Calculated properties

When the band of the bend of OH bonded to Si (one mode per cell) at the reacting site after the step O-SiMe3* + GaMe3 → O-GaMe2* + SiMe4 (earlier: SiMe3(NMe2) binds at O-H and loses NMe2 as HNMe2) on α-cristobalite SiO2(101) with 4.9 single silanols per nm² (1.6 nm² cell) is calculated with PBEsol (remark: such values missed their lab check in r2SCAN+rVV10; the product may have lower forms), the harmonic vibrational frequency is 1027 cm⁻¹.